Computed values

compound, symmetry, case, functional, remark, conduction-band effective mass [mₑ]
C₅H₁₃Cl₃N₂Mg, "P2₁, No. 4", -, optB88-vdW, -, 1.08
C₂H₈N₆NiS₂, "P2₁/c, No. 14", at 4 GPa, rVV10, doubtful, 2.56
C₁₂H₁₀Cl₂ZnN₂O₄, "P1̄, No. 2", -, rVV10, -, 2.72
Ag2InAsS4, Aem2, -, DFT (r2SCAN), doubtful, 0.72
BeCuGaSe₃, "Cc, No. 9", -, DFT (PBEsol), -, 0.12
Ga3Al4As4Sb3, R3m, -, DFT (PBEsol), -, 0.08
C₈H₃₂N₄O₁₆P₄, "I4̄, No. 82", at 2 GPa, HSE06+D3(BJ), -, 1.07
C₃₀H₁₈, "C2/c, No. 15", at 4 GPa, AK13, -, 1.20
YbI₂, "Pnma, No. 62", using the EuI₂ cell parameters, DFT (PBEsol), -, 0.50
C₆H₁₆Al₂Cl₄N₂, "P1̄, No. 2", at 1 GPa, GLLB-SC, -, 0.95
Sc₄P₂Se₃, "C2/m, No. 12", -, BEEF-vdW, -, 0.48
InSnO₃, "P3̄1m, No. 162", -, DFT (r2SCAN), -, 0.23
Mg2Zn3Se3Te2, R3m, -, DFT (r2SCAN), -, 0.15
CaSeO₃, "P2₁/c, No. 14", -, DFT (r2SCAN), -, 1.34
Pb4ZnSeTe4, R3m, -, DFT (r2SCAN), doubtful: this method may have relaxed the cell to another structure than the given one, 0.19
La₂WO₆, "Pmn2₁, No. 31", "-2.25% (001) biaxial strain, out-of-plane dimension fixed", rev-vdW-DF2, -, 1.48